Calculated properties

## tetragonal Ga4 Ge1 Pt3 Sr2 [P-4m2, #115]
r²SCAN results
average Bader charge of Sr: 1.43 e
average Bader charge of Pt: -1.35 e
average Bader charge of Ga: 0.39 e
average Bader charge of Ge: -0.39 e

## NaSrInI4 [Imma]
r²SCAN+rVV10 results
average Bader charge of Na: 0.87 e
average Bader charge of Sr: 1.55 e
average Bader charge of In: 0.66 e
average Bader charge of I: -0.77 e

## Ca4Ni3CoSi8O24 [P2]
r²SCAN+U results
average Bader charge of Ca: 1.64 e
average Bader charge of Ni: 1.40 e
average Bader charge of Co: 1.46 e
average Bader charge of Si: 3.32 e
average Bader charge of O: -1.61 e

## cubic B6 Fe21 Mn2 [Fm-3m, #225]
r²SCAN results
average Bader charge of Mn: 0.59 e
average Bader charge of Fe: 0.19 e
average Bader charge of B: -0.88 e

## tetragonal silver orthovanadate [I-42m, #121]
r²SCAN results
average Bader charge of Ag: 0.69 e
average Bader charge of V: 2.22 e
average Bader charge of O: -1.07 e

## monoclinic Au1 Br6 Os1 [C2/m, #12]
r²SCAN+rVV10 results
average Bader charge of Au: 0.45 e
average Bader charge of Os: 1.11 e
average Bader charge of Br: -0.26 e

## monoclinic Ce2 O6 Rb3 Sr1 [C2/m, #12]
r²SCAN+U results
average Bader charge of Rb: 0.81 e
average Bader charge of Sr: 1.56 e
average Bader charge of Ce: 2.19 e
average Bader charge of O: -1.39 e

## A-site-ordered perovskite SrCu3Fe4O12
r²SCAN+U results
average Bader charge of Sr: 1.60 e
average Bader charge of Cu: 1.33 e
average Bader charge of Fe: 1.94 e
average Bader charge of O: -1.11 e

## rhombohedral Co1 Ir1 Sr2 [R3m, #160]
r²SCAN+rVV10 results
average Bader charge of Sr: 0.94 e
average Bader charge of Co: -0.28 e
average Bader charge of Ir: -1.59 e

## LuFeO3 [P63cm]
r²SCAN+U results
average Bader charge of Lu: 2.21 e
average Bader charge of Fe: 1.87 e
average Bader charge of O: -1.36 e

## monoclinic Au1 In2 Sr1 [P2_1/m, #11]
r²SCAN results
average Bader charge of Sr: 1.38 e
average Bader charge of Au: -1.10 e
average Bader charge of In: -0.14 e

## HfZr2NbO [P4/mmm]
r²SCAN results
average Bader charge of Hf: 0.76 e
average Bader charge of Zr: 0.95 e
average Bader charge of Nb: -1.11 e
average Bader charge of O: -1.56 e

## cubic Ca6 In2 O1 [Fm-3m, #225]
r²SCAN results
average Bader charge of Ca: 1.25 e
average Bader charge of In: -2.67 e
average Bader charge of O: -1.58 e

## monoclinic Au1 Pd8 Sb2 [C2/m, #12]
r²SCAN results
average Bader charge of Pd: -0.14 e
average Bader charge of Au: -0.22 e
average Bader charge of Sb: 0.68 e

## tetragonal Co2 Si2 Yb1 [I4/mmm, #139]
r²SCAN results
average Bader charge of Yb: 1.49 e
average Bader charge of Co: -0.63 e
average Bader charge of Si: -0.11 e

## monoclinic C11H13N5O4 [P2_1, #4]
r²SCAN+rVV10 results
average Bader charge of C: 0.74 e
average Bader charge of H: 0.23 e
average Bader charge of O: -1.14 e
average Bader charge of N: -1.30 e

## monoclinic Co3 N3 Ti4 Zr2 [C2/c, #15]
r²SCAN results
average Bader charge of Zr: 1.62 e
average Bader charge of Ti: 1.48 e
average Bader charge of Co: -1.21 e
average Bader charge of N: -1.84 e

## hexagonal Ag1 Mg3 Pd2 Y3 [P-62m, #189]
r²SCAN results
average Bader charge of Y: 1.56 e
average Bader charge of Mg: 1.28 e
average Bader charge of Pd: -2.77 e
average Bader charge of Ag: -2.98 e

## tetragonal Cu4 Mn1 Sc5 [P4/mmm, #123]
r²SCAN results
average Bader charge of Sc: 1.46 e
average Bader charge of Mn: -1.22 e
average Bader charge of Cu: -1.51 e

## orthorhombic Ba1 Hg1 Se2 [Pmc2_1, #26]
r²SCAN+rVV10 results
average Bader charge of Ba: 1.47 e
average Bader charge of Hg: 0.34 e
average Bader charge of Se: -0.90 e

## hexagonal lanthanum monotelluride [P6_3/mmc, #194]
r²SCAN+rVV10 results
average Bader charge of La: 1.39 e
average Bader charge of Te: -1.39 e

## orthorhombic N1 S2 Y3 [Immm, #71]
r²SCAN results
average Bader charge of Y: 1.77 e
average Bader charge of N: -2.06 e
average Bader charge of S: -1.62 e

## tetragonal Ce1 Cu2 Sn2 [P4/nmm, #129]
r²SCAN results
average Bader charge of Ce: 1.50 e
average Bader charge of Cu: -0.43 e
average Bader charge of Sn: -0.32 e

## orthorhombic Bi1 La1 Mn2 O6 [Pmc2_1, #26]
r²SCAN+U results
average Bader charge of La: 2.15 e
average Bader charge of Bi: 1.97 e
average Bader charge of Mn: 1.80 e
average Bader charge of O: -1.29 e

## monoclinic Cu3 Ir1 Y3 [C2/m, #12]
r²SCAN results
average Bader charge of Y: 1.59 e
average Bader charge of Ir: -1.75 e
average Bader charge of Cu: -1.00 e

## antifluorite potassium hexabromoiridate(IV)
r²SCAN+rVV10 results
average Bader charge of K: 0.87 e
average Bader charge of Ir: 0.82 e
average Bader charge of Br: -0.43 e

## C5H6N2O2 [Ibam]
r²SCAN+rVV10 results
average Bader charge of C: 0.84 e
average Bader charge of H: 0.16 e
average Bader charge of O: -1.25 e
average Bader charge of N: -1.33 e

## monoclinic Au1 Cu1 La2 Pt1 [P2_1/m, #11]
r²SCAN results
average Bader charge of La: 1.48 e
average Bader charge of Pt: -1.39 e
average Bader charge of Cu: -0.19 e
average Bader charge of Au: -1.38 e

## K2Cd3SnP4 [Cm]
r²SCAN+rVV10 results
average Bader charge of K: 0.78 e
average Bader charge of Cd: 0.56 e
average Bader charge of Sn: 0.96 e
average Bader charge of P: -1.05 e

## orthorhombic Ge4 La3 Pd2 Pt2 [Immm, #71]
r²SCAN results
average Bader charge of La: 1.64 e
average Bader charge of Pd: -0.61 e
average Bader charge of Pt: -1.33 e
average Bader charge of Ge: -0.26 e

## monoclinic Al11 Co1 Mg17 [Cm, #8]
r²SCAN results
average Bader charge of Mg: 1.39 e
average Bader charge of Co: -3.75 e
average Bader charge of Al: -1.81 e

## Y3Pd4In2 [C2/m]
r²SCAN results
average Bader charge of Y: 1.69 e
average Bader charge of Pd: -1.24 e
average Bader charge of In: -0.06 e